First-principles data

| formula | method | remark | hole barrier from the film into the substrate [eV] | electron barrier from the substrate into the film [eV] |
|---|---|---|---|---|
| trigonal tellurium(10-10)/orthorhombic ruthenium diantimonide (010) interface | r2SCAN+rVV10 with HSE06 band edges | - | 0.33 | 0.22 |
| hexagonal molybdenum diselenide (0001)/trigonal CaMg2Sb2(10-11) interface | r2SCAN+rVV10 with HSE06 band edges | - | -1.17 | -0.95 |
| orthorhombic distrontium germanide (001)/aragonite-type lanthanum borate (100) interface | r2SCAN+rVV10 with HSE06 band edges | - | 4.46 | -1.49 |
| cubic aluminum arsenide (110)/tetragonal Ba3In2O6(001) interface | r2SCAN+rVV10 with HSE06 band edges | - | 1.42 | 1.28 |
| c-BN(110)/cubic scandium oxide (110) interface | r2SCAN+rVV10 with HSE06 band edges | - | 1.47 | 1.57 |
| fluorite calcium fluoride (110)/rhombohedral lanthanum aluminate (10-14) interface | r2SCAN+rVV10 with HSE06 band edges | - | -2.84 | 1.40 |
| trigonal lanthanum oxide (0001)/tetragonal Ba2HfS4(001) interface | r2SCAN+rVV10 with HSE06 band edges | - | -1.11 | 2.54 |
| P-4m2 AlGaAs2(100) [zincblende (110)] on I-42d ZnSnAs2(110) | hybrid DFT (HSE06) | not checked against measurements | -0.40 | 0.70 |
| cubic copper(I) bromide (110)/tetragonal magnesium silicon arsenide (110) interface | r2SCAN+rVV10 with dielectric-dependent hybrid r2SCAN band edges | this method missed its lab check | 0.10 | 0.80 |
| cubic copper(I) iodide (100)/tetragonal cadmium tin phosphide (100) interface, fit 3 | hybrid DFT (HSE06) | not checked against measurements | -0.29 | 1.05 |
| wurtzite-derived Mg2PN3(100)/chalcopyrite copper aluminum ditelluride (110) interface | r2SCAN+rVV10 with HSE06 band edges | - | -0.76 | 2.28 |
| tetragonal silver gallium selenide (101)/tetragonal cadmium tin phosphide (101) interface | r2SCAN+rVV10 | this method missed its lab check | -0.03 | -0.05 |